Simulation summary

With scalar-relativistic Hartree-Fock, we obtain for the neon–indium neutral-atom pair in isolation (lowest state found, E(AB) − E(A) − E(B)) (remark: not checked against measurements) an interatomic potential at 3 Å of 0.092 eV.
With scalar-relativistic CCSD(T), we obtain for the manganese–krypton neutral-atom pair in isolation (lowest state found, E(AB) − E(A) − E(B)) (remark: not checked against measurements) an interatomic potential at 0.35 Å of 4192.0 eV, an interatomic potential at 0.4 Å of 2856.2 eV, an interatomic potential at 0.45 Å of 2019.0 eV, an interatomic potential at 0.5 Å of 1478.6 eV, an interatomic potential at 0.6 Å of 846.2 eV and an interatomic potential at 0.7 Å of 505.0 eV.
With scalar-relativistic LDA, we obtain for an isolated pair of neutral P and Ca atoms (lowest electronic state found, relative to the separate atoms) (remark: not checked against measurements) an interatomic potential at 0.45 Å of 938.6 eV, an interatomic potential at 0.5 Å of 701.7 eV, an interatomic potential at 0.6 Å of 423.4 eV, an interatomic potential at 0.7 Å of 277.7 eV, an interatomic potential at 0.8 Å of 187.6 eV and an interatomic potential at 0.9 Å of 122.5 eV.
Calculations on the helium–manganese neutral-atom pair in isolation (lowest state found, E(AB) − E(A) − E(B)) with scalar-relativistic LDA (remark: not checked against measurements) yield an interatomic potential at 0.25 Å of 747.1 eV, an interatomic potential at 0.3 Å of 491.5 eV, an interatomic potential at 0.35 Å of 333.4 eV, an interatomic potential at 0.4 Å of 232.8 eV, an interatomic potential at 0.45 Å of 167.1 eV and an interatomic potential at 0.5 Å of 123.1 eV.